First-principles data

Q: What does r2SCAN meta-GGA give for V_O with added F near the a-Al₂O₃/a-SiO₂ interface (a-Al₂O₃ side of interface 1, d = 0.6 Å) (remark: one site in one model; a metastable level in HSE06; the glass itself may hold the carrier; includes a wider rearrangement of the stack; an unsure charge correction; the same calculation in HSE06 missed its lab check)?
A: The ε(+1/0) − E_VBM, a-Al₂O₃ is 4.29 eV.